Simulation summary

Compound; Symmetry; Method; Remark; Result
RbCuPS4; I4/mcm; HSE; -; calculated band gap 1.92 eV
hexagonal Zr2Ru12P7; P-6; r²SCAN; -; states at the Fermi level 0.13 per eV per atom
hexagonal Ti2Mn3Ge; P63/mmc; r²SCAN; -; "colour CIELAB (L*) 78; colour CIELAB (a*) 2; colour CIELAB (b*) 1; colour CIELAB (C*) 2"
monoclinic Pb2ZnTeO6; C2/m; r²SCAN; -; distance to the next valence band 0.02 eV
CmPoCl; Pnma; r2SCAN+rVV10; -; "nearest neighbours (Cm–Cl) 2.94 Å; nearest neighbours (Cm–Po) 3.30 Å"
orthorhombic AuAsTe; Ima2; r2SCAN+rVV10; -; "interband ε2 (0.5 eV) 18; interband ε2 (0.75 eV) 20; interband ε2 (1 eV) 29; interband ε2 (1.25 eV) 26; interband ε2 (1.5 eV) 19; interband ε2 (2 eV) 13"
tetragonal CrFe2Pt; P4/mmm; r²SCAN; -; "resistivity times mean free path along worst axis 18.0 ×10⁻¹⁶ Ω m²; spin polarisation of current -44 %"
monoclinic Sr3In4Ga2; C2/m; r²SCAN; -; "unscreened plasma energy of free electrons 2.64 eV; least unscreened plasma energy over polarisations 2.05 eV; lowest plasmon 11.02 eV; sunlight absorbed by an opaque piece 43 %; daylight through a 10 nm film 18 %; width of hyperbolic range 0.00 eV"
monoclinic AlSbTe3; P21/m; r2SCAN+rVV10; elastically unstable; density 4.98 g/cm³
monoclinic V3FeIr6; P21/m; r²SCAN; -; energy of formation -0.47 eV per atom
monoclinic Sc5Se5S2; C2/m; r²SCAN; -; "reflectance (450 nm) 38 %; reflectance (550 nm) 29 %; reflectance (633 nm) 25 %; reflectance (650 nm) 25 %"
orthorhombic CaPd5B2; Immm; r²SCAN; -; energy of formation -0.40 eV per atom
tetragonal ScHfRu2; P4/mmm; r²SCAN; -; "mean Bader basin volume (Sc) 9.8 Å³; mean Bader basin volume (Hf) 13.2 Å³; mean Bader basin volume (Ru) 21.6 Å³"
tetragonal Fe3RhAl4; P4/mmm; r²SCAN; -; net moment 0.00 μB per atom
RbTl2ReF8; P2/m; HSE; -; calculated least direct gap 1.81 eV
monoclinic Cs2U2O5F2; C2/m; r2SCAN+U; -; energy of formation -3.23 eV per atom
tetragonal CaIn6Sn; P4/mmm; r²SCAN; metallic, and in good metals electrons carry most of the heat; "bulk over shear modulus 4.60; longitudinal sound speed 2.83 km/s; transverse sound speed 1.16 km/s; mean sound speed 1.32 km/s; Debye temperature 131 K; minimum lattice thermal conductivity 0.32 W/(m K)"
monoclinic Cs2HgBr4; P21/c; r2SCAN+rVV10; -; distance to the next valence band 0.00 eV
tetragonal EuYIn2; P4/mmm; r²SCAN; -; "interband ε2 (0.5 eV) 27; interband ε2 (0.75 eV) 41; interband ε2 (1 eV) 26; interband ε2 (1.25 eV) 24; interband ε2 (1.5 eV) 26; interband ε2 (2 eV) 25"
monoclinic double perovskite Sr2CrSbO6; C2/m; GW (G0W0@r2SCAN); -; "calculated least direct gap 3.43 eV; calculated band gap with spin-orbit coupling 3.43 eV; quasiparticle weight at valence top 0.72; quasiparticle weight at conduction bottom 0.75"
monoclinic Ca3MoO6; P21/c; r2SCAN shifted to the HSE06 gap; -; "refractive index at 589 nm (at 3° from c) 2.19; refractive index at 589 nm (along b) 2.23; refractive index at 589 nm (nearly perpendicular to the bc plane) 2.23"
tetragonal SrCaMg; P4/nmm; r²SCAN; -; "mean Bader charge (Sr) 1.18 e; mean Bader charge (Ca) 1.00 e; mean Bader charge (Mg) -2.18 e"
monoclinic Mg5Ti13O30; Cm; r2SCAN+U; -; "effective density of valence states at 300 K 4e+20 per cm³; distance to the next valence band of its spin 0.00 eV"
Hf5SnGe2; I4/mcm; r²SCAN; -; "electrons per atom (filled shells, Hf 5d) 3.1; band centre from the Fermi level (filled shells, Hf 5d) -1.84 eV; electrons per atom (filled shells, Sn 5s) 1.2; band centre from the Fermi level (filled shells, Sn 5s) -8.24 eV; electrons per atom (filled shells, Sn 5p) 3.1; band centre from the Fermi level (filled shells, Sn 5p) -2.94 eV"
tetragonal Ba4In2N; I41/amd; r²SCAN; -; "nearest neighbours (Ba–N) 2.61 Å; nearest neighbours (In–In) 3.50 Å"
triclinic C24H20N2O12; P-1; r2SCAN+rVV10; -; "hole mass (at 5° from c) 4.9 m_e; hole mass (at 26° from [1−10]) 10 m_e"
rhombohedral Sn2SbTe; R-3m; r2SCAN+rVV10; -; "mean Bader charge (Sn) 0.52 e; mean Bader charge (Sb) -0.47 e; mean Bader charge (Te) -0.57 e"
monoclinic Ba2Mg3Pt2; C2/m; r²SCAN; -; "shear modulus 21.1 GPa; Young's modulus 54.4 GPa; Poisson ratio 0.29; density 6.58 g/cm³; hydrostatic bulk modulus 41.9 GPa; universal anisotropy index 0.33"
monoclinic SrBiCuTe3; P21/m; r2SCAN+rVV10; -; "electron mass (along b) 0.14 m_e; electron mass (at 2° from the normal to the bc plane) 0.40 m_e; electron mass (at 2° from c) 1.6 m_e"
rhombohedral Ca2IrSi; R3m; r2SCAN+rVV10; -; "reflectance (450 nm) 45 %; reflectance (550 nm) 56 %; reflectance (633 nm) 43 %; reflectance (650 nm) 45 %"
monoclinic NaGaMo2O8; C2/c; r²SCAN; -; energy of formation -2.14 eV per atom
tetragonal CaFeCoSi2; I-4m2; r²SCAN; -; "electrons per atom (filled shells, Fe 3d) 7.0; band centre from the Fermi level (filled shells, Fe 3d) -2.03 eV; electrons per atom (filled shells, Co 3d) 8.1; band centre from the Fermi level (filled shells, Co 3d) -1.83 eV; electrons per atom (filled shells, Si 3p) 3.2; band centre from the Fermi level (filled shells, Si 3p) -3.27 eV"